Crystal  Theory  Most stable charge with Fermi level in mid gap [e]
W on Mo's site in free-standing monolayer 2H-MoS2  rev-vdW-DF2  0.00
substrate-free 1L 2H-WSe<sub>2</sub> with one W adatom  r2SCAN+rVV10  0.00